wurtzite GaN, potassium substitutional on gallium (K_Ga), charge -1, spin 1/2, about Cs symmetry, nucleus: N with 4 Ga at 1.93 to 1.96 Å, 2.81 Å from the atom with the most spin, mean of 2 alike by r2SCAN on HSE06 geometries => quadrupole coupling eQVzz/h of ¹⁴N -0.25 MHz, net spin on the atom (in its Voronoi cell) 0.044 electrons
unsupported 5-cation-layer Hf0.5Zr0.5O2 (211) slab cleaved from the antipolar Pbca phase, indexed on a 10.0 × 5.2 × 5.1 Å cell, Hf and Zr in alternate planes, at -1.5% biaxial strain, bare by r2SCAN+rVV10 (remark: not checked against measurements) => mean bond length in cation layer 1 (counted from the face with the higher vacuum level) 2.109 Å, mean bond length in cation layer 2 (counted from the face with the higher vacuum level) 2.128 Å, mean bond length in cation layer 3 (counted from the face with the higher vacuum level) 2.129 Å, mean bond length in cation layer 4 (counted from the face with the higher vacuum level) 2.129 Å, mean bond length in cation layer 5 (counted from the face with the higher vacuum level) 2.108 Å
amorphous Ga-Zn oxide (Ga:Zn = 2:1), O atom (neighbours Ga at 1.84 Å (which has 4 O), Ga at 1.88 Å (4 O), Ga at 1.92 Å (5 O); 1.85 Å from the defect) at an O vacancy (charge +2; the missing O was bonded to 2 Ga and 1 Zn; nearest metals Ga at 1.9 Å, Ga at 2.2 Å, Zn at 2.5 Å, Ga at 3.4 Å and Ga at 3.5 Å), 1 eV broadening, energy scale calibrated to ZnO's measured peak by r2SCAN with half a core hole (remark: such values missed their lab check; a learned potential made the glass) => onset of the O K-edge absorption (where the cross-section reaches 0.25 Mb) 533.32 eV, centroid of the O K-edge absorption (over 528 to 548 eV) 539.31 eV, peak energy of the O K-edge absorption (1st of 2 peaks) 536.1 eV, peak energy of the O K-edge absorption (2nd of 2 peaks) 545.7 eV
In on Hf's site near the interface of amorphous HfO2 on amorphous In3GaZn2O8, 2.1 Å into the amorphous HfO2 from interface 1, at a site bonded to 8 O by TASK (remark: one site in one model; involves a charge at which the stack's own anions bond to each other; the same calculation in HSE06 missed its lab check) => effective correlation energy U (charge 0) -0.33 eV